* Zn₂NiCuGe in P2/c, monoclinic, (2+2) SL: SOGGA11 DOS within ~0.4 eV of E_F 0.274 states/eV per atom
* Sn₈AuPd in P2/c, monoclinic, (2+2) SL: r2SCAN DOS within ~0.4 eV of E_F 0.375 states/eV per atom
* NiMnSe₂ in P4̄m2, tetragonal: r2SCAN+rVV10 DOS within ~0.4 eV of E_F 0.665 states/eV per atom
* Pd₃Nb in Pmmn, orthorhombic: PBEsol DOS within ~0.4 eV of E_F 0.584 states/eV per atom
* InZnPO in Pmc2₁, orthorhombic: PBEsol DOS within ~0.4 eV of E_F 0.104 states/eV per atom
* AlHfTi₆ in P6̄m2, hexagonal, (1+1) SL: r2SCAN DOS within ~0.4 eV of E_F 0.977 states/eV per atom
* BaCaAg4 in Pmmm, 1 + 1 superlattice: HSE06 DOS within ~0.4 eV of E_F 0.321 states/eV per atom
* RuBC in Pmm2, orthorhombic, (1+1) SL: HSE06 DOS within ~0.4 eV of E_F 0.440 states/eV per atom